[r2SCAN+rVV10] chlorine-passivated Si0.5Ge0.5(100)-2×1 surface with a single Cl bonded to every dimer atom, etch step (*Ge)2(*GeCl)SiCl + HCl(g) → (*Ge)(*GeCl)SiCl2 + *GeH (HCl breaking the Si-Ge back bond), Si site, starting coordination 1 Cl (2.04 Å) + 3 Ge (2.38, 2.39, 2.46 Å), rupture of the 2.38 Å bond, lateral cell area 1.22 nm² (remark: one random arrangement of the alloy): length of the newly formed Si–Cl bond in the product = 2.05 Å, length of the newly formed Ge–H bond in the product = 1.54 Å
[transition-state theory with Eckart tunneling on ωB97M-V//ωB97X-D3(BJ)] the gas-phase abstraction BCl3 + SiH3 → BCl2 + SiH3Cl: log10 of the ratio of reaction rate to collision rate at 100 °C in the high-pressure limit = -11.2, log10 of the ratio of reaction rate to collision rate at 200 °C in the high-pressure limit = -9.7, log10 of the ratio of reaction rate to collision rate at 300 °C in the high-pressure limit = -8.7, log10 of the ratio of reaction rate to collision rate at 400 °C in the high-pressure limit = -7.9